DFT-PBE predicts that Mg1 Sc1 Si8 Zr6 (space group C2) has an average distance between Sc and its 7 nearest neighbours of 2.805 angstrom and an average distance between Mg and its 7 nearest neighbours of 2.843 angstrom.